First-principles data

An O atom (bonded to 1 In and 2 Ga; 3.78 Å from the defect) at interstitial H (charge +1; as a hydroxyl; nearest metals Ga at 2.3 Å, Zn at 2.6 Å, Zn at 2.8 Å, Ga at 3.3 Å and In at 3.5 Å) in low-density amorphous InGaZnO4 (5.24 g/cm³) was studied in r²SCAN (remark: not checked against measurements; a learned potential made the glass; without the cell's charged background, about 0.2 eV higher per unit of positive charge; with the core hole its sign may differ), where its initial-state chemical shift of the O 1s binding energy from its mean in the defect-free film equals 0.34 eV and its initial-state O 1s core-level binding energy shift relative to the same atom in the defect-free structure equals 0.18 eV.